First-principles data

crystal, symmetry, system, method, remark, result
gaseous SiHF3, -, name: trifluorosilane, G0W0@ωB97X-D3(BJ)//ωB97X-D3(BJ), -, "IE of occupied level 1, numbered from the top with degenerate levels merged 14.7 eV; IE of occupied level 2, numbered from the top with degenerate levels merged 16.0 eV; IE of occupied level 3, numbered from the top with degenerate levels merged 16.5 eV; IE of occupied level 4, numbered from the top with degenerate levels merged 17.2 eV; IE of occupied level 5, numbered from the top with degenerate levels merged 18.2 eV; IE of occupied level 6, numbered from the top with degenerate levels merged 18.6 eV"
Mo (molybdenum), Im-3m, "cleavage along a (100) plane doped with Sc at Mo sites, 2.52 Sc atoms/nm² (1 per 4 primitive surface cells), charge-neutral supercell, cleaved between atomic layers 1.58 Å apart", PBEsol on rescaled r2SCAN geometries, the same calculation in r2SCAN missed its lab check; may be of another magnetic state, "E_seg per Sc atom (bulk → relaxed cleavage surface, negative values weaken cohesion) -1.63 eV; relative change in relaxed work of separation with respect to the pure crystal -9.4 %"
CHCHCCCHCHCCH* → CHCCHCHCC* + C2H2* on Rh(100), -, -, harmonic transition-state theory on rev-vdW-DF2, this method missed its lab check on barriers, "200 °C forward rate constant, log10(k/s⁻¹) 2.9; 300 °C forward rate constant, log10(k/s⁻¹) 4.8; 400 °C forward rate constant, log10(k/s⁻¹) 6.1; lg(k_rev/s⁻¹) at 300 °C, site-normalised, unit coverages 0.0"
ZrBr3(ads) → ZrBr2(ads) + Br(ads) on Al-terminated D023-ZrAl3(110), -, -, rev-vdW-DF2, this method missed its lab check, energy barrier for the surface reaction from the adsorbed initial state 0.27 eV
alpha-Al2O3, R-3c, "Ge on Al's site next to N on O's site, charge +1, spin 1/2, about C1 symmetry, nucleus: Al with 5 O at 1.86 to 1.98 Å and 1 N at 1.92 Å, 1.92 Å from the atom with the most spin", PBEsol on HSE06 geometries, -, ²⁷Al C_Q -4.20 MHz; net unpaired spin inside the atomic Voronoi polyhedron 0.000 electrons
amorphous SiO_x network with stoichiometry x = 1.5 (represented by Si44O66), -, "reaction Si-O + NH3 → Si-NH2 + H-O of one molecule with one Si-O bond, a single 1.63 Å bond, picked for its low product energy, between the attacked Si (bound to 4 O) and the leaving O (bound to 2 Si, bond angle 153°)", rev-vdW-DF2 on r2SCAN+rVV10 geometries, the same calculation in r2SCAN+rVV10 missed its lab check on reaction energies; the glass is a bond-switching model, E(product) − E(empty glass) − E(free molecule) 0.03 eV
amorphous In-Zn-O with In:Zn = 1:3, -, "O atom (bonded to 4 Zn; 2.97 Å from the defect) at an O vacancy holding one H (charge +1; as H on metal; the missing O was bonded to 4 Zn; nearest metals Zn at 1.9 Å, Zn at 2.0 Å, Zn at 2.1 Å, Zn at 2.7 Å and Zn at 3.4 Å)", LAK on r2SCAN geometries, such values missed their lab check; a learned potential made the glass, C_Q (e²qQ/h) of ¹⁷O -2.54 MHz
bare (0001) face of beta-Si3N4, -, "surface N atom (bonded to 2 Si, and to Si of the adsorbate; 0.2 Å below the adsorbate-free surface's top heavy atom) beside reacted SiMe3(NHSiMe3) (split into C5H16NSi2 (on N and Si) and CH3 (on Si)), adsorption density 0.67 nm⁻²", HSE06 ΔSCF on r2SCAN+rVV10 geometries, "its lab check passed, but had no case like this; the surface is metastable, as it has a lower form; other products may be lower", "N 1s binding energy (referenced to the vacuum level of the adsorbate-free surface, calibrated to one measured line) 403.13 eV; ΔBE(N 1s) vs. the substrate peak 0.47 eV"
amorphous In-Ga-O with In:Ga = 2:1, -, "In atom (bonded to 5 O; to 6 O without the defect; 2.68 Å from the defect) at an O vacancy (charge +2; the missing O was bonded to 4 In; nearest metals In at 2.1 Å, In at 2.2 Å, In at 2.4 Å, In at 2.7 Å and In at 3.2 Å)", HSE06 on r2SCAN geometries, "such values missed their lab check, which had only other elements; a learned potential made the glass; the sign means little, as η is near 1", C_Q (e²qQ/h) of ¹¹⁵In -225 MHz
HfO2 (hafnium(IV) oxide), Pca2_1, "(Al_Hf + H_i) complex, charge -1, spin 1/2, about C1 symmetry, nucleus: Hf with 7 O at 2.05 to 2.23 Å, 3.44 Å from the atom with the most spin", hybrid DFT (HSE06), "hardly checked against measurements for such a metal; this charge is never the stable one; the electron may be partly the host's own; the orbital term is left out, and may be large; the isotropic part lacks core polarization", principal component of A(¹⁷⁷Hf) with the smallest absolute value 29.6 MHz; ¹⁷⁷Hf principal hyperfine coupling constant (middle by magnitude) 31.8 MHz; principal component of A(¹⁷⁷Hf) with the largest absolute value 32.8 MHz
substitutional O on the N site near the interface of Al2O3 on GaN(0001), -, "depth 4.1 Å in the GaN, Ga-polar (0001) face against Al2O3, interface 1", HISS, one site in one model; shallow levels aren't counted, stable charge state across the GaN band gap 1 e
the reaction HCHO* → HCO* + H* on Si-terminated HfSi(210) (axes b < c < a), -, -, rev-vdW-DF2, this method missed its lab check, energy barrier for the surface reaction from the adsorbed initial state 0.77 eV; apparent activation energy relative to the gas-phase reactant -1.14 eV
Zn(C2H5)2 on Pt(111), -, -, detailed balance with unit sticking on r2SCAN+rVV10//rev-vdW-DF2, "the same calculation in rev-vdW-DF2 missed its lab check on binding energies; some starts fell apart, so it may be short-lived", log10 of the rate constant for desorption in s⁻¹ at 200 °C -3.7; log10 of the rate constant for desorption in s⁻¹ at 300 °C -0.3; log10 of the rate constant for desorption in s⁻¹ at 400 °C 2.1
a-SiO2 terminated by OH at an areal density of 4.1 nm⁻², -, "band of the O-H stretch of weakly hydrogen-bonded OH bonded to Si (2 modes per cell) at the reacting site before the step O-H* + O-HfBr3* → (O)2HfBr2* + HBr (earlier: HfBr4 binds at O-H and loses Br as HBr), in-plane cell area of 1.5 nm²", r2SCAN+rVV10, "such values missed their lab check in r2SCAN+rVV10; one small patch, and a learned potential made the glass", intensity-weighted mean harmonic frequency 3708 1/cm; harmonic frequency with H replaced by D 2701 1/cm
rutile (titanium(IV) oxide), -, "Cu_Ti, net magnetization 5 μB (q = +2), 4 μB (q = +1), metastable geometry for q = +1", hybrid DFT (HSE06), "the same atoms are lower as another defect; depends on the cell's size; the host also self-traps holes; from an extrapolated curve; such barriers missed their lab check, and real ones can be far lower", "classical h⁺ capture barrier (CCD curve crossing, q_initial = +1) 0.14 eV; Marcus-theory energy barrier to hole capture, initial charge +1 0.13 eV"
bixbyite In2O3, Ia-3, "Os on In's site, charge +1, spin 1, on the In site with 6 O at a mean 2.18 Å, about Ci symmetry, nucleus: O with 1 Os at 1.99 Å and 3 In at 2.22 to 2.29 Å, 1.99 Å from the atom with the most spin, mean of 2 alike", hybrid DFT (HSE06), -, ¹⁷O principal hyperfine coupling constant (smallest in magnitude) -5.12 MHz; intermediate-magnitude principal value of the ¹⁷O hyperfine tensor 6.41 MHz; principal component of A(¹⁷O) with the largest absolute value -7.43 MHz; core contribution to the ¹⁷O Fermi contact term 4.71 MHz
h-boron nitride, -, "(B_N + Mg_B) complex, at the measured lattice, charge +3, atom: Mg with 3 N at 2.11 to 2.19 Å and 4 B at 2.36 to 2.57 Å, part of the defect", PBEsol ΔSCF on r2SCAN geometries, "such values missed their lab check, which had only other elements; the frozen core may make Mg's shifts 10 to 20% too large; less sure, as charge may have moved towards the hole", Mg 2p BE shift referenced to the magnesium-on-boron defect with charge -1 6.87 eV
hexagonal gallium mononitride, -, "(B_Ga + Mn_Ga) complex, charge 0, spin 2, about C1 symmetry, nucleus: Ga with 4 N at 1.92 to 1.95 Å, 3.2 Å from the atom with the most spin", hybrid DFT (HSE06), the isotropic part lacks core polarization, A_iso(⁶⁹Ga) 12.2 MHz; ⁶⁹Ga anisotropic hyperfine parameter b (A∥ = a + 2b) 0.90 MHz
a single Re adatom on monolayer MoTe2, -, -, rev-vdW-DF2, "the same calculation in r2SCAN+rVV10 missed its lab check on barriers; the adatom is metastable, as it's lower once it enters or rearranges the surface; it may sink or react before it hops; assumes that the spin changes freely along the path", minimum activation energy for surface diffusion by hopping 0.930 eV
"WS2 stack of 5 layers with layer stacking AbA BcB CaC AcA CaC, sites lettered from the bottom", -, "stacking sequence read from the bottom up, capital letters denote anions", rev-vdW-DF2, not checked against measurements; this method probably binds layers somewhat too strongly, interlayer adhesion energy per interface 22.71 meV/Å²
MgO (magnesium monoxide), Fm-3m, "(Sc_Mg + Sc_Mg) complex, charge 0, spin 1, about D2h symmetry, nucleus: O with 6 Mg at 2.06 to 2.11 Å, 4.77 Å from the atom with the most spin, mean of 4 alike", hybrid DFT (HSE06), -, ¹⁷O principal hyperfine coupling constant (smallest in magnitude) -0.31 MHz; intermediate-magnitude principal value of the ¹⁷O hyperfine tensor -0.32 MHz; principal component of A(¹⁷O) with the largest absolute value -0.53 MHz; core contribution to the ¹⁷O Fermi contact term 0.00 MHz
"CH3CN on Si-precovered (16.1 nm⁻²), Si-terminated CoSi2(111)", -, in-plane cell area 1.12 nm², rev-vdW-DF2, -, "q_ads (Bader) -1.14 e; work function change upon adsorption, ΔΦ -0.48 eV; largest harmonic frequency of the adsorbed species 3033 1/cm"
amorphous 2:1:3 indium-gallium-zinc oxide, -, "Zn atom (neighbours O at 1.96, 1.98, 2.14 and 2.37 Å; H at 1.61 Å; nearest metal Ga at 2.65 Å; 1.61 Å from the defect) at an O vacancy holding one H (charge -1; as H on metal; the missing O was bonded to 2 In, 1 Ga and 1 Zn; nearest metals In at 1.8 Å, In at 2.2 Å, Ga at 2.4 Å, Zn at 2.8 Å and Zn at 3.4 Å)", DFT (r2SCAN), "not checked against measurements; a learned potential made the glass; it may ionize in a larger cell; metals trap two of the electrons, and in HSE06 such forms are almost never as stable as charge +1; includes a lasting rearrangement of the glass; without the cell's charged background, about 0.2 eV higher per unit of positive charge; with the core hole its sign may differ", initial-state Zn 1s core-level binding energy shift relative to the Zn average in the defect-free film 0.41 eV; initial-state Zn 1s core-level shift (CLS) from the same atom's binding energy in the pristine structure -0.52 eV
amorphous In-Ga-O with In:Ga = 1:5, -, "O atom (bonded to 3 Ga; 2.92 Å from the defect) at an O vacancy (charge 0; the missing O was bonded to 1 In and 2 Ga; nearest metals Ga at 1.3 Å, Ga at 1.8 Å, In at 2.4 Å, Ga at 3.3 Å and Ga at 3.6 Å)", DFT (r2SCAN), not checked against measurements; a learned potential made the glass; with the core hole its sign may differ, initial-state O 1s core-level binding energy shift relative to the O average in the defect-free film 0.09 eV; initial-state O 1s core-level shift (CLS) from the same atom's binding energy in the pristine structure -0.20 eV
O vacancy with added NH near the interface of HfO2/SiO2 on Si(001) (model 2), -, "d = 0.0 Å into Si, interface 1: upper Si(001)/SiO2", DFT (r2SCAN), one site in one model; not checked against measurements, "passivation reaction energy (negative if exothermic) exchanging atoms with N2 molecules and H2 molecules at a Fermi level at mid-gap of Si -2.19 eV; ΔE_pass for NH3 → H2 passivation (exothermic < 0), E_F at midgap of Si -1.20 eV"
"hydroxylated wurtzite ZnO(0001), with 5.6 bridging OH per nm²", -, "surface Zn atom (bonded to 3 O, and to Cl of the adsorbate; 1.4 Å below the adsorbate-free surface's top heavy atom) beside reacted Cl2 (split into Cl (on Zn) and Cl (on O and Zn)), coverage 0.92 per nm²", PBEsol ΔSCF on r2SCAN+rVV10 geometries, "its lab check passed, but had no case like this; the slab has an unscreened polarization field; the slab's own field lowers the top's lines by roughly 0.2 eV against the substrate's; other products may be lower", ΔBE(Zn 2p3/2) vs. the substrate peak 0.35 eV
amorphous 2:3:1 indium-gallium-zinc oxide, -, "In atom (bonded to 7 O at 2.12 to 2.52 Å), non-defective cell, melt-quench realization 8", r2SCAN with semicore states, "such values missed their lab check, which had only other elements; a learned potential made the glass", C_Q (e²qQ/h) of ¹¹⁵In 148 MHz
diffusion of the pair of substitutional Sb and a vacancy on Si sites along the (101) twin boundary in C54 TiSi2, -, cell setting with a < b < c, RPBE, not checked against measurements, "energy barrier to migration along [010] 1.84 eV; energy barrier to migration along [-101] 1.53 eV; migration barrier along the easiest direction, referenced to bulk 0.63 eV; migration barrier in the easiest direction minus the bulk's, plus the segregation energy -0.39 eV"
a-HfO2-coated a-In3GaZn2O8, -, O atom (bonded to 1 O at 1.45 Å and 2 Hf at 2.05 to 2.23 Å; bonded to the added O; 0.9 Å into the amorphous HfO2 from the interface) at interstitial O (charge 0; 1.0 Å into the amorphous HfO2 from the interface) in a stack, PBEsol ΔSCF on HSE06 geometries, atoms' shifts narrowly missed their lab check; one small model of the interface, "O 1s core-electron binding energy shift (ΔCEBE), zeroed at the interior average of the amorphous HfO2 film without the defect 1.84 eV; initial-state part of ΔE_B(O 1s) w.r.t. the mean E_B of interior sites in amorphous HfO2 with the defect absent 1.59 eV; final-state contribution to the O 1s core-level shift relative to the mean line inside defect-free amorphous HfO2 0.25 eV"
Al–F bond cleavage in Al(CH3CH(CH2)CH3)2F* to give Al(CH3CH(CH2)CH3)2* and F* on the Al-terminated (100) surface of NiAl, -, -, rev-vdW-DF2, this method missed its lab check, energy barrier for the surface reaction from the adsorbed initial state 0.50 eV; apparent activation energy relative to the gas-phase reactant -1.91 eV
"Cu transport along the coincidence interface of Ru(0001) with TiN(111), N-terminated", -, "coincidence-site match of 16:13 surface cells, θ = 13.9°, TiN strain 0.3%, 0.3%", DFT (r2SCAN), this method missed its lab check; an idealized interface; not relaxed in its magnetic state, "[2-1-10] diffusion activation energy, migration plus any defect formation 2.98 eV; [01-10] diffusion activation energy, migration plus any defect formation 2.98 eV; activation energy in the easiest direction minus the bulk value -1.76 eV; lowest grain-boundary diffusion activation energy relative to bulk, including the segregation energy -2.55 eV"
reaction Al(CH3CH(CH2)CH3)3* → Al(CH3CH(CH2)CH3)2* + CH3CH(CH2)CH3* on Al/Sc-terminated Al3Sc(111) precovered with 2.0 Me-amd per nm², -, "2.03 nm² cell, Me-amd: N,N'-dimethylacetamidinate", rev-vdW-DF2, "this method missed its lab check on clean surfaces' barriers; the layer rearranges into a higher form than its reference, and a lower one may exist", "energy barrier for the surface reaction from the adsorbed initial state 0.48 eV; apparent activation energy relative to the gas-phase reactant -0.23 eV; E_TS(covered) − E_TS(clean), both relative to the gas phase 1.08 eV"